Simulation summary

The etch step (*O)2SiF2 + HF(g) + NH3(g) → (*O)SiF3 + *OH + NH3(g) (HF breaking the Si-O back bond, with NH3 as the proton's relay; once the site has reacted with 1 HF) on α-quartz SiO2(10-10) surface with 7.6 vicinal Si-OH groups per nm² (simulation cell of 1.31 nm²) was studied in RPBE//r2SCAN+rVV10 (remark: not checked against measurements; a better way to the gas may need less), where its desorption energy of the gaseous product equals 0.12 eV.